Within DFT (PBEsol), a (11-20)-oriented α-lithium gallium oxide surface (R-3m) (4.4 Å thick) is found to have a surface energy γ of 1.72 J/m2.
a (11-20)-oriented trigonal NbTaN surface (P3m1) (6.2 Å thick) was studied in DFT (PBEsol), where its surface energy γ equals 2.99 J/m2.
Within DFT (PBEsol), the (10-10) surface of TaN (P-62m) (12.0 Å film) is found to have a surface energy γ of 2.98 J/m2.
a (001)-oriented rock salt scandium mononitride surface (11.3 Å thick) was studied in WC, where its surface energy γ equals 1.35 J/m2.
Within DFT (PBEsol), a (010)-oriented orthorhombic TiHfN2 surface (Pmmn) (8.7 Å thick) is found to have a surface energy γ of 1.65 J/m2.
a (10-10)-oriented trigonal GaIn5N6 surface (P31m) (5.2 Å thick) was studied in DFT (r2SCAN), where its surface energy γ equals 1.63 J/m2.
a (010)-oriented orthorhombic VWO4 surface (Cmmm) (3.4 Å thick) was studied in DFT (PBE), where its surface energy γ equals 0.77 J/m2.
a (001)-oriented tetragonal Ga3Os surface (P4_2/mnm) (6.7 Å thick) was studied in DFT (PBEsol), where its surface energy γ equals 2.09 J/m2.
a (11-20)-oriented WC-type niobium mononitride surface (5.9 Å thick) was studied in DFT (PBE), where its surface energy γ equals 2.80 J/m2.
a (110)-oriented anatase-type zirconium oxide surface (7.1 Å thick) was studied in MACE-MPA-0 (machine-learned potential), where its surface energy γ equals 1.45 J/m2. In the lab, ZrO2 (monoclinic, P21/c) shows a mean surface energy of 1.9 J/m² (surface enthalpy, derived from calorimetric data).
a (11-20)-oriented trigonal AlGaNAs surface (P3m1) (3.6 Å thick) was studied in PET-OMat-S (machine-learned potential), where its surface energy γ equals 0.07 J/m2.
a (100)-oriented orthorhombic Si2CGe surface (Pmn2_1) (11.7 Å thick) was studied in DFT (PBE), where its surface energy γ equals 0.41 J/m2.
The (110) surface plane of cubic indium(III) nitride (InN) (F-43m) (8.9 Å thick) was studied in PBE+D4 (remark: doubtful: it includes the strain energy of another functional's geometry), where its surface energy γ equals 1.57 J/m2.
a (100)-oriented tetragonal La2Si3N4O3 surface (P-42_1m) (11.7 Å thick) was studied in MACE-MPA-0+D3(BJ) (machine-learned potential), where its surface energy γ equals 2.40 J/m2.
a (001)-oriented tetragonal Ti4HfN5 surface (I4/m) (8.7 Å thick) was studied in DFT (r2SCAN) (remark: doubtful: it includes the strain energy of another functional's geometry), where its surface energy γ equals 1.56 J/m2.
Within DFT (r2SCAN), a (11-20)-oriented rhombohedral Ti4C3N surface (R-3m) (4.5 Å thick) (remark: doubtful: it includes the strain energy of another functional's geometry) is found to have a surface energy γ of 3.86 J/m2.
Within PET-MAD-S 1.6 (machine-learned potential), the (111) surface of Al (Fm-3m) (9.3 Å film) is found to have a surface energy γ of 1.02 J/m2. In the lab, Al (Fm-3m) shows a mean surface energy of 0.98 J/m².
a (11-20)-oriented rhombohedral Ti2ZrHfN4 surface (R-3m) (4.7 Å thick) was studied in DFT (PBEsol) (remark: doubtful: it includes the strain energy of another functional's geometry), where its surface energy γ equals 3.06 J/m2.
Within DFT (PBEsol), the (10-10) surface of L11 CoPt (R-3m) (5.4 Å film) is found to have a surface energy γ of 2.29 J/m2.
a (11-20)-oriented rhombohedral Al3In2As5 surface (R3m) (8.3 Å thick) was studied in PET-OMAD-S (machine-learned potential), where its surface energy γ equals 0.63 J/m2.
Within revTPSS, a (100)-oriented tetragonal In5P2As2Sb surface (I-4m2) (6.4 Å thick) (remark: doubtful: it includes the strain energy of another functional's geometry) is found to have a surface energy γ of 0.50 J/m2.
a (110)-oriented B2 MnNi surface (Pm-3m) (6.2 Å thick) was studied in MEAM (force field), where its surface energy γ equals 1.52 J/m2.
a (110)-oriented NaCl-type lithium hydride surface (9.8 Å thick) was studied in DFT (PBEsol), where its surface energy γ equals 0.81 J/m2.
a (100)-oriented orthorhombic MnMo surface (Cmmm) (10.9 Å thick) was studied in DFT (PBE), where its surface energy γ equals 2.41 J/m2.
Within DFT (PBEsol), a (001)-oriented monoclinic Ni3Fe2Mn surface (P2/m) (12.2 Å thick) is found to have a surface energy γ of 2.51 J/m2.
Within DFT (r2SCAN), a (0001)-oriented hcp nickel surface (P6_3/mmc) (8.0 Å thick) (remark: doubtful: it includes the strain energy of another functional's geometry) is found to have a surface energy γ of 1.97 J/m2. As measured, Ni (Fm-3m) has a mean surface energy of 2.28 J/m² (solid-vapor surface).
The (100) surface of CaMnSi (P4/nmm) (3.9 Å film) was studied in DFT (PBE), where its surface energy γ equals 1.15 J/m2.
Within DFT (r2SCAN), the (100) surface plane of beta-cesium trichlorochromate(II) (18.6 Å thick) (remark: not the ground state) is found to have a surface energy γ of 0.14 J/m2.
a (11-20)-oriented trigonal CdMgS2 surface (P3m1) (4.1 Å thick) was studied in DFT-LDA (remark: doubtful: it includes the strain energy of another functional's geometry), where its surface energy γ equals 0.53 J/m2.
a (100)-oriented orthorhombic Cd2SeTe surface (Pmn2_1) (6.7 Å thick) was studied in PBEsol+D3(BJ), where its surface energy γ equals 0.51 J/m2.
a (110)-oriented cubic PbCoNb surface (F-43m) (8.5 Å thick) was studied in r2SCAN+rVV10 (remark: doubtful: it includes the strain energy of another functional's geometry), where its surface energy γ equals 2.15 J/m2.
The (11-20) surface of InGaP2 (P3m1) (6.1 Å film) was studied in PET-OMat-S (machine-learned potential), where its surface energy γ equals 0.57 J/m2.